{"compound": "EuBeF4", "space_group": "I41/amd", "method": "r²SCAN+U, with Eu²⁺ and U = 5 eV", "r2SCAN+U band gap including 4f electrons [eV]": 3.45}
{"compound": "EuLuAgS3", "space_group": "No. 12", "method": "r²SCAN+U, with Eu²⁺ and U = 5 eV", "r2SCAN+U band gap including 4f electrons [eV]": 0.74}
{"compound": "EuCuSF", "space_group": "No. 129", "method": "r²SCAN+U, with Eu²⁺ and U = 5 eV", "r2SCAN+U band gap including 4f electrons [eV]": 1.83}
{"compound": "EuB2O2F4", "space_group": "C2", "method": "r²SCAN+U, with Eu²⁺ and U = 5 eV", "r2SCAN+U band gap including 4f electrons [eV]": 4.15}
{"compound": "EuGaAlS4", "space_group": "No. 40", "method": "r²SCAN+U, with Eu²⁺ and U = 5 eV", "r2SCAN+U band gap including 4f electrons [eV]": 2.94}
{"compound": "EuTiO3(OH)", "space_group": "No. 12", "system": "U: 5, valence: 3", "method": "r²SCAN+U, with Eu³⁺ and U = 5 eV", "r2SCAN+U band gap including 4f electrons [eV]": 2.50}
{"compound": "EuAu2", "space_group": "No. 74", "method": "r²SCAN+U, with Eu²⁺ and U = 5 eV", "r2SCAN+U band gap including 4f electrons [eV]": 0.00}
{"compound": "Sm3BiN", "space_group": "No. 221", "system": "U: 5, valence: 3", "method": "r²SCAN+U, with Sm³⁺ and U = 5 eV", "r2SCAN+U band gap including 4f electrons [eV]": 0.00}
{"compound": "Eu3(BO3)2", "space_group": "No. 148", "method": "r²SCAN+U, with Eu²⁺ and U = 5 eV", "r2SCAN+U band gap including 4f electrons [eV]": 1.02}